Simulation summary

1. ordered ZnS<sub>0.25</sub>Te<sub>0.75</sub> in Pmm2: DFT-r2SCAN volume 26.1 Å³/atom
2. Sc2Ni2Si in Immm, -1.5% biaxial strain in the (001) plane: DFT-PBEsol volume 14.8 Å³/atom
3. Rh4As4Se3S in Cm: DFT-r2SCAN volume 17.9 Å³/atom
4. ZnPd<sub>2</sub>Ti in I4/mmm: optPBE-vdW volume 15.1 Å³/atom